Mn solute at the Σ19 (116)/[1-10] symmetrical tilt grain boundary of bcc Mo, areal solute density 1/0.61 nm⁻² by GGA-PBEsol (remark: the same calculation in r2SCAN missed its lab check) → segregation energy at the preferred site with respect to the substitutional position in bulk Mo (negative = exothermic) -1.38 eV